First-principles data

We ran r²SCAN+rVV10//rev-vdW-DF2 on the reaction Rh(cod)(Cp)* + O* → Rh(cyclo[CCH2CH2CHCHCH2CH2CH])(Cp)* + OH* on Rh(211) precovered with 7.9 O per nm² (1.78 nm² cell, cod: 1,5-cyclooctadiene) (remark: the same calculation in rev-vdW-DF2 missed its lab check on clean surfaces' barriers; the barrier may be too high, as the path starts above the reactants' lowest state; the surface itself rearranges; the layer rearranges into a higher form than its reference, and a lower one may exist; the slab's lower magnetic state isn't used; the clean surface's cell may differ in width) and found that its energy of the transition state less that on the clean surface, both relative to the gas is 3.83 eV.
We ran RPBE//rev-vdW-DF2 on Si₂H₆(ads) → SiH₃SiH₂(ads) + H(ads) on MoSi₂(112) (tetragonal, Si termination, Br precoverage 6.5 nm⁻²) (1.24 nm² cell) (remark: the layer has a lower arrangement that the search missed; the surface itself rearranges; it binds differently on the clean surface) and found that its energy of the transition state less that on the clean surface, both relative to the gas is 1.44 eV.